Calculated properties

According to scalar-relativistic r²SCAN, a single gas-phase pair of neutral O and Bi atoms (energies in the center-of-mass system, collision at zero impact parameter, lowest state found) (remark: not checked against measurements; lacks spin-orbit coupling, which matters here) has a minimum interatomic separation R_min in a collision at 1 eV of 1.532 angstrom, a minimum interatomic separation R_min in a collision at 3 eV of 1.481 angstrom, a minimum interatomic separation R_min in a collision at 10 eV of 1.366 angstrom, a minimum interatomic separation R_min in a collision at 30 eV of 1.200 angstrom and a minimum interatomic separation R_min in a collision at 100 eV of 0.962 angstrom.
At the r²SCAN-D4//PBE0-D3(BJ) level, the gas-phase reaction GeF4(thf) → GeF4 + THF (thf: tetrahydrofuran) (remark: not checked against measurements) shows a bond dissociation enthalpy (BDE) at 298 K of 59.6 kJ mol⁻¹.
At the DFT-PBEsol level, wurtzite-type Ga0.75Sc0.25N with charge-balanced vacancy concentrations of 4.17% on the cation sublattice and 4.17% on the N sublattice (fully relaxed, single Ga34Sc12N46 SQS, single domain) (remark: the same calculation in r2SCAN+rVV10 missed its lab check) shows a d33 of 6.5 pm/V, a d31 of -4.2 pm/V, a d15 of -8.2 pm/V and a d33,f with in-plane substrate clamping, along c of 3.49 pm/V.
At the transition-state theory on HSE06-D3(BJ)//r²SCAN+rVV10 level, the reaction OH* + BuPO3H2 → O2P(OH)Bu* + H2O (BuPO3H2 = butylphosphonic acid) on model SiOCH: methylated a-SiO2, 2.8 Si-CH3 nm⁻², 1.4 OH nm⁻² (1.45 nm² supercell, gas pressure 10 Pa) (remark: r2SCAN+rVV10 missed its lab check on sticking probabilities; one patch of a glass that a learned potential made; the slab may have a lower form) shows an Arrhenius E_a of the reaction from the adsorbed state at 250 °C of 0.86 eV, a log10(k/s⁻¹) from the adsorbed state at 250 °C of 3.5, a decadic logarithm of the reverse reaction rate constant, k in s⁻¹, at 250 °C of 7.4 and a log10 of the reaction probability per impingement at T = 250 °C of -3.9.
According to ωB97M-V/C-PCM//B3LYP-D4, the aqueous cleavage of the Si-N bond of SiH(NH2)2-NHSiH3 (a cluster model of hydrogen-rich nitride or polysilazane) by HF (3 further explicit waters, etchant at 1 mol/L, associative path) (remark: this method missed its lab check; probably overstates the barrier, as another protonated group would leave first; ωB97M-V's Si-N barriers are far below those from measured etch rates) has a Gibbs free energy barrier at 25 °C (largest rise from the reactants or any preceding minimum) of 68.1 kJ mol⁻¹ and a log10 of the Eyring rate constant per bond (s⁻¹) at 25 °C and 1 M etchant of 0.9.
According to ωB97M-V//r²SCAN+rVV10, N2 adsorbed on Si(100)-(2×1), with one NH2 and one H on each dimer, and every NH2 on the same side of the row (coverage 0.85 per nm², intact) (remark: not checked against measurements) has an energy of adsorption, negative when adsorption is favorable of -0.11 eV.
According to hybrid DFT (HSE06), near-interface oxygen vacancy in a-Al2O3/a-InGaZn4O7 (6.4 Å from interface 1 in a-InGaZn4O7, coordinated by 1 Ga, 1 In and 2 Zn) (remark: one site in one model; a metastable level; the glass itself may hold the carrier; not converged with the cell's size; a lower structure may be missing; this method missed its lab check) has an E_t − E_v (+2/+1), a-InGaZn4O7 of 2.41 eV, an E_CBM(a-InGaZn4O7) − ε(+2/+1) of 0.06 eV, an E_t − E_v (+2/+1), a-Al2O3 of 2.09 eV and an E_CBM(a-Al2O3) − ε(+2/+1) of 3.35 eV.
At the transition-state theory on rev-vdW-DF2//r²SCAN+rVV10 (no better than guessing on published processes) level, the initial uptake of RuO4 after the inhibitor (dimethylamino)trimethylsilane (100 Pa; a layer with a one-molecule gap in each cell wherever it stays) on pristine Ru(0001) compared to a-SiO2 with a surface OH density of 4.1 per nm² (precursor supplied at 10 Pa) (remark: this method missed its lab check on sticking probabilities; first steps on ideal surfaces, not a film's selectivity; one patch of a glass that a learned potential made; the slab has a lower form; this approach missed its lab check on selectivity; uptake on Ru(0001) may be too high; uptake on SiO2 may be too high) shows a decadic logarithm of the uptake rate ratio r(Ru(0001))/r(SiO2) at 150 °C of 14.9 and a decadic logarithm of the uptake rate ratio r(Ru(0001))/r(SiO2) at 250 °C of 13.2.
According to hybrid DFT (HSE06), an unsaturated bond on Si coordinated by three O atoms close to where nitrided SiO2 meets the Si(001) surface (5.9 Å into the a-SiO2 from interface 1) (remark: one site in one model; one charge is only metastable; this method missed its lab check) has a (0/-1) charge transition level above the Si VBM of 1.85 eV, an E_C − E_t (0/-1, Si) of -0.72 eV, an E_t − E_v (0/-1), a-SiO2 of 5.63 eV and an E_CBM(a-SiO2) − ε(0/-1) of 1.84 eV.
According to CCSD(T)//ωB97X-D3(BJ), gaseous IF7 (name: iodine heptafluoride) (remark: not checked against measurements) has an IE_ad (cation made up of loosely associated fragments) of 11.80 eV, a vertical EA of 3.20 eV, an adiabatic electron affinity of 4.31 eV and an anion vertical electron detachment energy (VEDE) of 5.27 eV.
According to RPBE//rev-vdW-DF2, the surface reaction SiBr2I(a) → SiBr2(a) + I(a) on the Si termination of TiSi(210) (unit cell axes b < c < a) (remark: not checked against measurements) has an energy of reaction with all species adsorbed separately of 0.02 eV.
According to rev-vdW-DF2, HMe-amd adsorbed on Ru/Si-terminated CsCl-type RuSi(110) (HMe-amd: N,N'-dimethylacetamidine) (remark: this method missed its lab check) has an E_ad (negative = bound) of -1.33 eV and a formation energy (gas-phase references: CH4, NH3, H2) of 3.22 eV.
At the LAK on r²SCAN+rVV10 geometries level, 2H-stacked MoSe2 (P63/mmc) in which tantalum substitutes for 3.12% of the molybdenum atoms (impurity density 5.0×10²⁰ cm⁻³) (neutral dopants periodically arranged in the layered bulk, cell fixed to the undoped r2SCAN+rVV10 one, spin-orbit interaction omitted) (remark: the same calculation in HSE06 missed its lab check) shows a calculated E_g(charged) − E_g(neutral) for the undoped host with as many holes in jellium of 0.002 eV.
At the ωB97M-V/SMD//B3LYP-D4 with no outer waters level, the aqueous conversion of [SrCl(H2O)7]⁺ (square antiprismatic, singlet) to [SrCl(H2O)5]⁺ (octahedral, singlet) (atom balance closed with H2O(liq)) (remark: not checked against measurements) shows a standard Gibbs energy difference (products − reactants) at 25 °C of 5.9 kJ mol⁻¹.
According to DFT (r2SCAN), Al-site Na in ordered In0.125Al0.875N in Cm, monoclinic (alloy with ordered site occupancy, 2a crystallographic site with 4 adjacent nitrogen atoms, 1.91 Å away on average) has a distance between Na and its nearest neighbor N in the -1 charge state of 2.21 angstrom, a displacement of Na from the lattice site in charge state -1 of 0.03 angstrom, a distance between Na and its nearest neighbor N in the -2 charge state of 2.20 angstrom and a displacement of Na from the lattice site in charge state -2 of 0.04 angstrom.
According to r²SCAN+rVV10, a free-standing α-Al2O3(01-12) slab (corundum, R-3c) with 8 cation layers (reference cell for hkl: 4.8 × 4.8 × 13.0 Å, adsorbate loading per face: 1 H2O per 24 Å²) (remark: this method missed its lab check) has a γ_surf (mean of both faces, relative to the crystal and free H2O at 0 K) of 1.0 J/m2 and an adsorption energy per H2O relative to the bare film (negative if favorable) of -1.786 eV.
According to HSE06 (partly with r²SCAN force constants) + T-matrix and Boltzmann transport, Al-site Zr in AlAs (defect charge +1, concentration 1e20 cm⁻³, carrier-phonon scattering not included) (remark: the same calculation in r2SCAN missed its lab check on dopants that give free carriers; the defect's scattering is probably a little low) has a relative lowering of the 300 K lattice thermal conductivity of 68 % and a Δ(1/κ) at room temperature of 21 m K/kW.
According to a collision-limit estimate on ωB97M(2)//PBE0-D3(BJ), the gas-phase reaction [AlCl2(SH)]2 → 2 AlCl2(SH) (remark: not checked against measurements) has a log₁₀ of the upper-bound high-pressure-limit rate coefficient in s⁻¹ at 200 °C of 2.0, a log₁₀ of the upper-bound high-pressure-limit rate coefficient in s⁻¹ at 300 °C of 5.2 and a log₁₀ of the upper-bound high-pressure-limit rate coefficient in s⁻¹ at 400 °C of 7.5.
At the HSE06 on r²SCAN geometries level, a Zn atom (bonded to 5 O; 3.07 Å from the defect) at interstitial H (charge -1; as a hydroxyl; nearest metals Zn at 2.4 Å, Ga at 2.5 Å, Zn at 2.5 Å, Zn at 2.5 Å and Ga at 3.0 Å) in Ga-Zn-O in the amorphous phase (Ga:Zn at. ratio 1:2) (remark: such values missed their lab check; a learned potential made the glass; metals trap two of the electrons, and in HSE06 such forms are almost never as stable as charge +1) shows a ⁶⁷Zn quadrupolar coupling constant C_Q of 10.6 MHz.
According to r²SCAN ΔSCF on r²SCAN+rVV10 geometries, a surface Ru atom (bonded to H, 6 Al and 4 Ru, and to Al of the adsorbate; 0.1 Å above the adsorbate-free surface's top heavy atom) beside intact adsorbed AlHMe2 on bare RuAl(110) (coverage 1.00 per nm²) (remark: its lab check passed, but had no case like this; partly dissociated, with a bond stretched by over 18%; its calibration, in a metal, may not carry over; at best metastable, as a reacted form is lower) has a Ru 3d5/2 BE (vs. E_F, one-point calibration to experiment) of 278.96 eV.
At the LAK on r²SCAN geometries level, an O atom (bonded to 1 In, 1 Ga and 2 Zn; 3.64 Å from the defect) at interstitial H (charge +1; as a hydroxyl; nearest metals Ga at 2.2 Å, Ga at 2.5 Å, Ga at 2.7 Å, In at 2.8 Å and Ga at 3.3 Å) in amorphous In-Ga-Zn oxide (In:Ga:Zn = 2:2:1) (remark: such values missed their lab check; a learned potential made the glass; the sign means little, as η is near 1) shows a ¹⁷O C_Q of -3.56 MHz.
According to rev-vdW-DF2//r²SCAN+rVV10, the reaction [C8H20NSi]* + HfCp(NMe2)3 → NMe2* + [C8H20NSi]Hf(C5H5)(NMe2)2* (HfCp(NMe2)3 = (cyclopentadienyl)tris(dimethylamido)hafnium) at a full inhibitor layer of butyl(dimethylamino)dimethylsilane (bound by SiMe2(nBu)(NMe2) → SiC8H20N* + ½ H2; 2.0 per nm²) on bare W(110) slab (slab cell with a surface area of 1.48 nm²) (remark: not checked against measurements; a structure isn't fully relaxed; from a constrained structure, not a true saddle) has an apparent activation energy relative to the separated reactants of 3.92 eV and a barrier height measured from the adsorbed state of 4.75 eV.
According to ωB97M-V//ωB97X-D3(BJ), gaseous PtOCl2 (name: dichlorooxoplatinum) (remark: not checked against measurements; a ground state's spin is unsure) has an adiabatic ionisation potential (AIP) of 10.03 eV, a vertical EA of 3.66 eV and an adiabatic electron affinity of 3.89 eV.
At the LAK on r²SCAN geometries level, an In atom (bonded to 6 O at 2.03 to 2.52 Å) in amorphous indium gallium zinc oxide with an atomic ratio of In:Ga:Zn = 3:1:2 (no defects, quench #3) (remark: such values missed their lab check, which had only other elements; a learned potential made the glass) shows a QCC C_Q for In-115 of -220 MHz.
According to DD-RSH-CAM, interstitial Cr in zinc-blende CdS has a distance between Cr and its nearest neighbor S in the +2 charge state of 2.41 angstrom and a distance between Cr and its nearest neighbor S in the +1 charge state of 2.54 angstrom.
According to r²SCAN-D4//ωB97X-D3(BJ), gaseous RuClBr3 (name: tribromochlororuthenium) (remark: not checked against measurements; a ground state's spin is unsure) has an adiabatic electron affinity of 3.81 eV and an anion vertical electron detachment energy (VEDE) of 4.08 eV.
According to r²SCAN-D4/SMD//B3LYP-D4 with no outer waters, the ligand exchange reaction [TiO(H2O)5]²⁺ + C6H6O2 → [Ti(C6H5O2)(OH)(H2O)4]²⁺ + H2O in water (ligand, in any protonation state: catecholate) (remark: not checked against measurements, and ωB97M-V/SMD's mean absolute error on binding constants is 8.1 log units) has a logarithmic equilibrium constant log K at 25 °C of 0.6.
At the transition-state theory on ωB97M-V//r²SCAN+rVV10 level, the reaction OH* + aniline → NHPh* + H2O on Si0.5Ge0.5(100), with OH on each dimer's Si and H on its Ge, on alternate sides of the row (1.22 nm² supercell, gas pressure 10 Pa) (remark: not checked against measurements; one random arrangement of the alloy; with estimated vibrations) shows an Arrhenius activation energy for product desorption into the gas phase at 250 °C of 0.55 eV and a log10 of the desorption rate constant of the gaseous product in s⁻¹ at 250 °C of 11.1.
At the PBEsol on HSE06 geometries level, interstitial Ni in 4H-SiC (4H polytype, charge +2, spin 1, about C3v symmetry, nucleus: Ni with 6 C at 2.08 to 2.26 Å and 6 Si at 2.15 to 2.56 Å, part of the defect and with the most spin) (remark: transition-metal guests' couplings missed their lab check; the orbital term is left out, and may be large) shows a b(⁶¹Ni) (A∥ = a_iso + 2b) of 0.94 MHz.
According to DFT (r2SCAN), an In atom (bonded to 4 O; 3.60 Å from the defect) at interstitial H (charge -1; as H on metal; nearest metals Ga at 1.7 Å, Zn at 2.0 Å, Zn at 2.4 Å, Zn at 2.8 Å and Zn at 3.2 Å) in amorphous In-Ga-Zn oxide (In:Ga:Zn = 2:1:3) (remark: not checked against measurements; a learned potential made the glass; usually not the lowest form at this charge; without the cell's charged background, about 0.2 eV higher per unit of positive charge; with the core hole its sign may differ) has an In 1s binding energy shift without final-state effects, relative to the In average in the defect-free film of 0.27 eV and an initial-state In 1s core-level shift (CLS) from the same atom's binding energy in the pristine structure of -0.12 eV.
According to RPBE//rev-vdW-DF2, cleavage of hydrogen from surface-bound CH4, with CH3 and H both staying adsorbed, on NiSi2(111) terminated by silicon (remark: not checked against measurements) has an energy of reaction with all species adsorbed separately of -0.19 eV.
According to DFT (LDA), anatase-type TiO2 with Zr occupying 1 of the Ti sites in 8 formula units ((101) film at -2% biaxial strain, space group Cm, the ideal anatase cell's axes, single domain at 0 K and fixed strain) (remark: the same calculation in r2SCAN+rVV10 missed its lab check; r2SCAN+rVV10 missed a lab check of how strain shifts anatase's soft mode) has a through-thickness polarization induced by a 1 MV/cm field (polarity with the stronger response) of 5.90 μC cm⁻² and an out-of-plane energy storage density at 1 MV/cm (softer polarity) of 3.02 J/cm³.